Compound; Symmetry; Functional; Remark; Formation energy per atom [eV atom⁻¹]
Ta3Si5; P4/mmm, #123; LDA; doubtful: it includes the strain energy of another functional's geometry; 0.04
Al2YN3; Cm, #8; PBEsol; doubtful: it includes the strain energy of another functional's geometry; -1.35
Ge5OSe4; I4/mmm, #139; MACE-MPA-0 (machine-learned potential); -; -0.28
Ni3Co5Fe2; P3m1, #156; PBEsol; -; 0.04
Mn2SSe; C222, #21; RPBE; doubtful: it includes the strain energy of another functional's geometry; -0.69
Al6Ni5Pd; C2/m, #12; MACE-MPA-0 (machine-learned potential); -; -0.67
TaLuO4; Cmmm, #65; r²SCAN; -; -3.53
FeHfSr2O6; Fm-3m, #225; LDA; -; -3.07